Computed values

Within r2SCAN+rVV10, Ba₄TeSeS₂ (P2/m) is found to have an incompressibility of 41 GPa.

Within r²SCAN, KCo₂S₂ (I4/mmm) is found to have a theoretical band gap of 0.00 eV.